DFT results

Task: estimate the SCAN result for an isolated sheet of Ga6Te3Se2S (remark: doubtful).
Answer: E_vac − E_VBM 5.09 eV

Q: What does HSE06@PBE give for orthorhombic ZrSn3O8 (space group Immm)?
A: The calculated largest E_g near the Fermi energy is 3.523 eV and the calculated energy gap between occupied and unoccupied states is 3.523 eV.

Q: What does PBE+D3(BJ) give for substitutional Sb on the Sn site in monoclinic SnPtTe4 (space group P2/m) (1 in 4)?
A: The unit cell dimension a is 5.383 Å, the unit-cell parameter b is 4.135 Å, the unit-cell edge length c is 7.292 Å, the avg. dopant–NN distance (6 neighbors) is 3.003 Å and the volumetric strain based on volume per atom is 0.202 %.

Task: estimate the MACE-MPA-0+D3(BJ) (machine-learned potential) result for a (11-20)-oriented surface of rhombohedral HgMgSeTe (space group R3m) (6.7 Å film).
Answer: γ_surf 0.37 J m⁻²

Task: estimate the PBE result for Pb substituting for Ti in rock-salt TiN (space group Fm-3m) (1 in 16).
Answer: electronic density of states near the Fermi level (within about 0.4 eV) 0.391 states/eV per atom

Task: estimate the PBE result for rock-salt ZnO (space group Fm-3m).
Answer: aggregate compressional wave velocity V_P 6.116 km/s, isotropic aggregate V_S 3.050 km/s and Debye temperature from elastic constants 469.6 K
Experiment gives ZnO (wurtzite, P63mc) a transverse speed of sound of 2.833 km/s (single crystal, 293 K, Hill average from single-crystal constants, ultrasonic pulse) and a Debye temperature of 400 K (300 K). Experiment gives ZnO (zincite, P63mc) a longitudinal speed of sound of 6.4 km/s.

Task: estimate the PBE result for a (100)-oriented surface of monoclinic Cu3Al4 (space group C2/m) (8.7 Å film).
Answer: vacuum work function 4.32 eV

Task: estimate the r2SCAN result for a (100)-oriented surface of orthorhombic YCrO3 (space group Pnma) (8.4 Å film) (remark: not the ground state).
Answer: net magnetization 0.60 μ_B/atom